Computed values

La2Al2Si3 [R-3m] | r²SCAN | ρ: 4.08 g/cm³ | energy relative to the most stable decomposition products: 131 meV atom⁻¹ | cohesive energy per atom: 4.66 eV atom⁻¹ | DOS(E_F): 0.31 per eV per atom
LaRhC2 [Amm2] | r²SCAN | ρ: 7.33 g/cm³ | cohesive energy per atom: 6.58 eV atom⁻¹ | DOS(E_F): 0.148 per eV per atom
CoO(OH) (cobalt oxyhydroxide) [R3m] | r²SCAN+U+rVV10 | ρ: 5.01 g/cm³ | energy relative to the most stable decomposition products: -26 meV atom⁻¹; vs experimental value: CoO(OH) (heterogenite, R-3m): density = 4.931 g/cm³ (calculated from X-ray cell)
NiMnO2 [Fd-3m] | r²SCAN+U | ρ: 6.06 g/cm³ | energy relative to the most stable decomposition products: 7 meV atom⁻¹
ordered Na1.75Li0.25O [Pm] | r²SCAN | ρ: 2.64 g/cm³ | energy relative to the most stable decomposition products: 73 meV atom⁻¹ | cohesive energy per atom: 3.07 eV atom⁻¹
Y2Pt2Pb [P4/mbm] | GGA-PBE | ρ: 11.25 g/cm³ | energy relative to the most stable decomposition products: -27 meV atom⁻¹ | cohesive energy per atom: 5.52 eV atom⁻¹ | DOS(E_F): 0.50 per eV per atom
MnI2 (manganese(II) iodide) [I-42d] | r²SCAN+U+rVV10 | ρ: 4.39 g/cm³; vs experimental value: MnI2 (hexagonal, P-3m1): density = 5.04 g/cm³ (298 K)
Rb2AgNbS4 [Fddd] | r²SCAN+rVV10 | ρ: 3.59 g/cm³ | energy relative to the most stable decomposition products: 24 meV atom⁻¹ | cohesive energy per atom: 4.15 eV atom⁻¹